Simulation summary

* KSbTe$_{6}$Tl$_{8}$ in I4/m: HSE06 hybrid DFT calculated energy gap 0.71 eV
* HfNZn in Pmma: r2SCAN meta-GGA calculated energy gap 0.00 eV
* Heusler Pd2TiSn in Fm-3m: DFT (PBEsol) calculated energy gap 0.00 eV
* Ba5Ti2Tc2O13 in Cmcm: HSE06 hybrid DFT calculated energy gap 1.97 eV
* ordered In$_{1.5}$Ga$_{0.5}$O$_{3}$ in Ia$\bar{3}$: HSE06 hybrid DFT calculated energy gap 2.75 eV
* AgCuFe2Se4 in I-4: r2SCAN meta-GGA calculated energy gap 0.42 eV
* O$_{6}$OsTi$_{2}$ in P2$_{1}$/c: r2SCAN+U calculated energy gap 0.42 eV
* LaN$_{5}$Sr$_{3}$W in P$\bar{1}$: r2SCAN meta-GGA calculated energy gap 1.39 eV